compound	space group	method	remark	result
Zr2(PO4)2(SeO4)	Cc	r2SCAN meta-GGA	has imaginary modes	frequency of the most unstable phonon mode -23 1/cm; highest phonon frequency ω_max 1202 1/cm; zone-center wavenumber ν_LO of the highest longitudinal mode 1202 1/cm
Rb2LiDyBr6	#225	r2SCAN+rVV10	has imaginary modes	frequency of the most unstable phonon mode -30 1/cm; highest phonon frequency ω_max 271 1/cm; zone-center wavenumber ν_LO of the highest longitudinal mode 269 1/cm
LaAgF4	#123	r2SCAN meta-GGA	has imaginary modes	frequency of the most unstable phonon mode -24 1/cm; highest phonon frequency ω_max 421 1/cm; zone-center wavenumber ν_LO of the highest longitudinal mode 404 1/cm
Sr5ZrTi4O15	#166	r2SCAN meta-GGA	has imaginary modes	frequency of the most unstable phonon mode -107 1/cm; highest phonon frequency ω_max 870 1/cm